Simulation summary

Q: What does harmonic transition-state theory on optB88-vdW//rev-vdW-DF2 give for CCCCC* → CCC* + C2* on Mo(110) (remark: the same calculation in rev-vdW-DF2 missed its lab check on barriers)?
A: The log10 of the forward rate constant in s⁻¹ (200 °C) is 7.8, the log10 of the forward rate constant in s⁻¹ (300 °C) is 8.8, the log10 of the forward rate constant in s⁻¹ (400 °C) is 9.5 and the log10 of the backward rate constant in s⁻¹ (300 °C, per site at unit coverages) is 0.3.

Q: What does harmonic transition-state theory on RPBE//rev-vdW-DF2 give for the reaction NbCp(CO)* → Nb(Cp)* + CO* on Si-terminated NbSi2(10-12) (remark: the surface itself rearranges; no saddle, as the path falls straight to the products)?
A: The log10 of the forward rate constant in s⁻¹ (200 °C) is 13.0, the log10 of the forward rate constant in s⁻¹ (300 °C) is 13.1 and the log10 of the forward rate constant in s⁻¹ (400 °C) is 13.1.

Q: What does harmonic transition-state theory on rev-vdW-DF2 give for the reaction Mo(NH2)Cl4* → Mo(NH)Cl4* + H* on Mo/N-terminated β-Mo2N(001) (remark: this method missed its lab check on barriers)?
A: The log10 of the forward rate constant in s⁻¹ (200 °C) is 1.4, the log10 of the forward rate constant in s⁻¹ (300 °C) is 3.5, the log10 of the forward rate constant in s⁻¹ (400 °C) is 5.0 and the log10 of the backward rate constant in s⁻¹ (300 °C, per site at unit coverages) is 1.8.

Task: estimate the harmonic transition-state theory on rev-vdW-DF2 result for H atom transfer from adsorbed CHCHCH to the Al-terminated RuAl(100) surface, leaving CHCHC* (remark: this method missed its lab check on barriers).
Answer: log10 of the forward rate constant in s⁻¹ (200 °C) -2.1, log10 of the forward rate constant in s⁻¹ (300 °C) 0.6, log10 of the forward rate constant in s⁻¹ (400 °C) 2.4 and log10 of the backward rate constant in s⁻¹ (300 °C, per site at unit coverages) 6.6

Task: estimate the harmonic transition-state theory on optB88-vdW//rev-vdW-DF2 result for the SiHN(CH3)2* → N(CH3)2* + SiH* reaction on silicon-terminated IrSi(011) (axes b < a < c) (remark: the same calculation in rev-vdW-DF2 missed its lab check on barriers).
Answer: log10 of the forward rate constant in s⁻¹ (200 °C) 5.8, log10 of the forward rate constant in s⁻¹ (300 °C) 7.2, log10 of the forward rate constant in s⁻¹ (400 °C) 8.2 and log10 of the backward rate constant in s⁻¹ (300 °C, per site at unit coverages) 10.9

Task: estimate the harmonic transition-state theory on optB88-vdW//rev-vdW-DF2 result for BH2Cl* → BH2* + Cl* on Cu(111) (remark: the same calculation in rev-vdW-DF2 missed its lab check on barriers).
Answer: log10 of the forward rate constant in s⁻¹ (200 °C) 9.9, log10 of the forward rate constant in s⁻¹ (300 °C) 10.4, log10 of the forward rate constant in s⁻¹ (400 °C) 10.8, log10 of the backward rate constant in s⁻¹ (300 °C, per site at unit coverages) 10.6 and log10 of the reaction probability per collision from the gas (300 °C) 0.0

Task: estimate the harmonic transition-state theory on RPBE//rev-vdW-DF2 result for the elementary step CH3CH2CH2CH3* + * → CH3CH2CH2CH2* + H* on C54-TiSi2(111) with Si termination (remark: the reactant is unbound in this method, so this means little).
Answer: log10 of the forward rate constant in s⁻¹ (200 °C) -6.3, log10 of the forward rate constant in s⁻¹ (300 °C) -3.3 and log10 of the forward rate constant in s⁻¹ (400 °C) -1.1

Task: estimate the harmonic transition-state theory on rev-vdW-DF2 result for the reaction AlH3(N(CH3)3)* → AlH3* + N(CH3)3* on Al-terminated γ-TiAl(110) (remark: this method missed its lab check on barriers).
Answer: log10 of the forward rate constant in s⁻¹ (200 °C) 2.7, log10 of the forward rate constant in s⁻¹ (300 °C) 4.5, log10 of the forward rate constant in s⁻¹ (400 °C) 5.8, log10 of the backward rate constant in s⁻¹ (300 °C, per site at unit coverages) 5.6 and log10 of the reaction probability per collision from the gas (300 °C) 0.0

Q: What does harmonic transition-state theory on r2SCAN+rVV10//rev-vdW-DF2 give for SiH3SiH2SiH2 dissociation into SiH3SiH2 and SiH2 on the Ni-terminated (100) surface of δ-Ni2Si (lattice axes b < a < c) (remark: the same calculation in rev-vdW-DF2 missed its lab check on barriers; an adsorbate has partly split; only an estimate, as no saddle converged)?
A: The log10 of the forward rate constant in s⁻¹ (200 °C) is 7.3, the log10 of the forward rate constant in s⁻¹ (300 °C) is 8.4 and the log10 of the forward rate constant in s⁻¹ (400 °C) is 9.1.

Q: What does harmonic transition-state theory on rev-vdW-DF2 give for the conversion of adsorbed C2H5 and adsorbed oxygen into adsorbed CH3CH and adsorbed OH on Ni(111) (remark: this method missed its lab check on barriers)?
A: The log10 of the forward rate constant in s⁻¹ (200 °C, per site at unit coverages) is 1.8, the log10 of the forward rate constant in s⁻¹ (300 °C, per site at unit coverages) is 3.8, the log10 of the forward rate constant in s⁻¹ (400 °C, per site at unit coverages) is 5.2 and the log10 of the backward rate constant in s⁻¹ (300 °C, per site at unit coverages) is 3.0.

Task: estimate the harmonic transition-state theory on rev-vdW-DF2 result for CH3NHCH* → CH3NHC* + H* on Ru(0001) (remark: this method missed its lab check on barriers).
Answer: log10 of the forward rate constant in s⁻¹ (200 °C) 13.0, log10 of the forward rate constant in s⁻¹ (300 °C) 13.1, log10 of the forward rate constant in s⁻¹ (400 °C) 13.1 and log10 of the backward rate constant in s⁻¹ (300 °C, per site at unit coverages) 6.4

Q: What does harmonic transition-state theory on rev-vdW-DF2 give for BHN(C(CH3)(NCH(CH3)2))(CH(CH3)2)* → BN(C(CH3)(NCH(CH3)2))(CH(CH3)2)* + H* on Co(0001) (remark: this method missed its lab check on barriers)?
A: The log10 of the forward rate constant in s⁻¹ (200 °C) is 9.6, the log10 of the forward rate constant in s⁻¹ (300 °C) is 10.1, the log10 of the forward rate constant in s⁻¹ (400 °C) is 10.5 and the log10 of the backward rate constant in s⁻¹ (300 °C, per site at unit coverages) is 7.2.

Q: What does harmonic transition-state theory on optB88-vdW//rev-vdW-DF2 give for the reaction Ru(Cp)* → Ru* + (Cp)* on Ru/Si-terminated CsCl-type RuSi(110) (remark: the same calculation in rev-vdW-DF2 missed its lab check on barriers)?
A: The log10 of the forward rate constant in s⁻¹ (200 °C) is -6.7, the log10 of the forward rate constant in s⁻¹ (300 °C) is -3.3, the log10 of the forward rate constant in s⁻¹ (400 °C) is -1.0 and the log10 of the backward rate constant in s⁻¹ (300 °C, per site at unit coverages) is 11.9.

Task: estimate the harmonic transition-state theory on optB88-vdW//rev-vdW-DF2 result for the loss of one F atom from adsorbed NiF2 to the Ni/Si-terminated NiSi(111) surface, leaving NiF* and F* (remark: the same calculation in rev-vdW-DF2 missed its lab check on barriers; the saddle has no imaginary mode on a rigid slab; the surface itself rearranges; the barrier may be too low, as DFT didn't follow the whole path).
Answer: log10 of the forward rate constant in s⁻¹ (200 °C) 12.0, log10 of the forward rate constant in s⁻¹ (300 °C) 12.1 and log10 of the forward rate constant in s⁻¹ (400 °C) 12.2

Q: What does harmonic transition-state theory on RPBE//rev-vdW-DF2 give for I atom transfer from adsorbed MoOI2 to the Si-terminated Mo3Si(110) surface, leaving MoOI*?
A: The log10 of the forward rate constant in s⁻¹ (200 °C) is 10.5, the log10 of the forward rate constant in s⁻¹ (300 °C) is 10.8, the log10 of the forward rate constant in s⁻¹ (400 °C) is 11.1 and the log10 of the backward rate constant in s⁻¹ (300 °C, per site at unit coverages) is 11.4.

Q: What does harmonic transition-state theory on r2SCAN+rVV10//rev-vdW-DF2 give for the reaction AlH3Cl* + Rh(CO)2* → RhH(CO)2* + AlH2Cl* on the Al/Rh-terminated RhAl(110) surface (remark: the same calculation in rev-vdW-DF2 missed its lab check on barriers; the saddle has no imaginary mode on a rigid slab)?
A: The log10 of the forward rate constant in s⁻¹ (200 °C, per site at unit coverages) is 0.7, the log10 of the forward rate constant in s⁻¹ (300 °C, per site at unit coverages) is 2.9, the log10 of the forward rate constant in s⁻¹ (400 °C, per site at unit coverages) is 4.4 and the log10 of the backward rate constant in s⁻¹ (300 °C, per site at unit coverages) is 0.8.

Task: estimate the harmonic transition-state theory on r2SCAN+rVV10//rev-vdW-DF2 result for the reaction Ir(CH3C(O)CC(CH3)O)(acac)2* → Ir(acac)2* + CH3C(O)CC(CH3)O* on Ir(211) (acac: acetylacetonate) (remark: the same calculation in rev-vdW-DF2 missed its lab check on barriers; the barrier may be too low, as DFT didn't follow the whole path).
Answer: log10 of the forward rate constant in s⁻¹ (200 °C) 10.2, log10 of the forward rate constant in s⁻¹ (300 °C) 10.7, log10 of the forward rate constant in s⁻¹ (400 °C) 11.0 and log10 of the backward rate constant in s⁻¹ (300 °C, per site at unit coverages) -10.4

Q: What does harmonic transition-state theory on rev-vdW-DF2 give for the bond scission of adsorbed SiBr2CH3 that gives CH3* and SiBr2* on Si-terminated MoSi2(112) with the tetragonal crystal structure (remark: this method missed its lab check on barriers)?
A: The log10 of the forward rate constant in s⁻¹ (200 °C) is -4.5, the log10 of the forward rate constant in s⁻¹ (300 °C) is -1.4, the log10 of the forward rate constant in s⁻¹ (400 °C) is 0.7 and the log10 of the backward rate constant in s⁻¹ (300 °C, per site at unit coverages) is -3.2.

Q: What does harmonic transition-state theory on rev-vdW-DF2 give for the surface reaction Al(CH3)I2_ads → AlI2_ads + CH3_ads on Al3Ti(110), Al termination (remark: this method missed its lab check on barriers)?
A: The log10 of the forward rate constant in s⁻¹ (200 °C) is 9.1, the log10 of the forward rate constant in s⁻¹ (300 °C) is 9.6, the log10 of the forward rate constant in s⁻¹ (400 °C) is 10.0, the log10 of the backward rate constant in s⁻¹ (300 °C, per site at unit coverages) is 11.1 and the log10 of the reaction probability per collision from the gas (300 °C) is 0.0.

Task: estimate the harmonic transition-state theory on optB88-vdW//rev-vdW-DF2 result for the surface reaction SiHCH3_ads → CH3_ads + SiH_ads on TaSi2(10-12), Si termination (remark: the same calculation in rev-vdW-DF2 missed its lab check on barriers; the surface itself rearranges).
Answer: log10 of the forward rate constant in s⁻¹ (200 °C) -2.0, log10 of the forward rate constant in s⁻¹ (300 °C) 0.5 and log10 of the forward rate constant in s⁻¹ (400 °C) 2.2

Q: What does harmonic transition-state theory on RPBE//rev-vdW-DF2 give for the carbon-depositing step CCCC* → CCC* + C* on the (211) face of rhodium?
A: The log10 of the forward rate constant in s⁻¹ (200 °C) is 1.5, the log10 of the forward rate constant in s⁻¹ (300 °C) is 3.6, the log10 of the forward rate constant in s⁻¹ (400 °C) is 5.1 and the log10 of the backward rate constant in s⁻¹ (300 °C, per site at unit coverages) is 0.4.

Q: What does harmonic transition-state theory on optB88-vdW//rev-vdW-DF2 give for the bond scission of adsorbed SiH3SiH2SiH2 that gives SiH2SiH2* and SiH3* on Si-terminated WSi2(112) with the tetragonal crystal structure (remark: the same calculation in rev-vdW-DF2 missed its lab check on barriers)?
A: The log10 of the forward rate constant in s⁻¹ (200 °C) is 4.4, the log10 of the forward rate constant in s⁻¹ (300 °C) is 5.8, the log10 of the forward rate constant in s⁻¹ (400 °C) is 6.8 and the log10 of the backward rate constant in s⁻¹ (300 °C, per site at unit coverages) is -2.2.

Task: estimate the harmonic transition-state theory on optB88-vdW//rev-vdW-DF2 result for NH_ads → H_ads + N_ads on CoSi2(111), Si-terminated (remark: the same calculation in rev-vdW-DF2 missed its lab check on barriers).
Answer: log10 of the forward rate constant in s⁻¹ (200 °C) -3.3, log10 of the forward rate constant in s⁻¹ (300 °C) -0.4 and log10 of the forward rate constant in s⁻¹ (400 °C) 1.6

Q: What does harmonic transition-state theory on RPBE//rev-vdW-DF2 give for the reaction CO2* → CO* + O* on N/Ti-terminated TiN(100)?
A: The log10 of the forward rate constant in s⁻¹ (200 °C) is 11.5, the log10 of the forward rate constant in s⁻¹ (300 °C) is 12.0, the log10 of the forward rate constant in s⁻¹ (400 °C) is 12.3, the log10 of the backward rate constant in s⁻¹ (300 °C, per site at unit coverages) is 6.8 and the log10 of the reaction probability per collision from the gas (300 °C) is -4.8.